First-principles data

Q: What does DFT (PBEsol) give for SnGeSi2O8 [P3, no. 143] (remark: doubtful: the cell and its end members may not have kept one structure)?
A: The energy of mixing from GeSiO4 and SnSiO4 in the P321 structure is -6.552 meV/atom.